CrMoO6Ti (100) surface (No. 102), 3 O termination above CrTiMo, from the bulk band edges / r²SCAN+U / VBM depth below vacuum 6.8 eV
SrSc2Se4 (Pnma), (101) surface, ending in Se over ScSe, Se and Se, from the bulk band edges / HSE / VBM depth below vacuum 6.3 eV
GeN4SnZn2 (001) surface (No. 82), Zn (out of ZnSn) termination above 2 N, from the bulk band edges / r²SCAN / VBM depth below vacuum 5.1 eV
Rb4CuSi2O7 (P-1), (1-21) surface, ending in O (out of SiO) over Si (out of SiO) and RbO, from the bulk band edges / HSE / VBM depth below vacuum 4.9 eV
Al2Br7K (010) surface (No. 14), 2 Br termination above KBr2, from the bulk band edges / HSE / VBM depth below vacuum 7.8 eV
Rh5Sb5Ta4 (312) surface (No. 82), Rh termination above Ta4Rh3Sb4, from the bulk band edges / r²SCAN / VBM depth below vacuum 4.8 eV
aluminium orthovanadate (010) surface (No. 12), AlVO4 termination above AlVO4, from the bulk band edges / r²SCAN / VBM depth below vacuum 7.6 eV
La2TiO5 (Pnma), (210) surface, ending in O over 2 O, from the bulk band edges / r²SCAN / VBM depth below vacuum 6.0 eV
Mg2O4Zr (11-1) surface (No. 12), O termination above O and Mg, from the bulk band edges / HSE / VBM depth below vacuum 7.0 eV
Li2CdSiO4 (Pmn21), (120) surface, ending in Li over CdO, O and LiO2, from the bulk band edges / HSE / VBM depth below vacuum 6.8 eV
As2Ba2O2Zn3 (103) surface (No. 139), BaZn termination above As, from the bulk band edges / r²SCAN / VBM depth below vacuum 3.0 eV
bismuth indate (110) surface (No. 33), half a plane of Bi termination above half a plane of O, half a plane of Bi and 2 O, from the bulk band edges / r²SCAN / VBM depth below vacuum 5.7 eV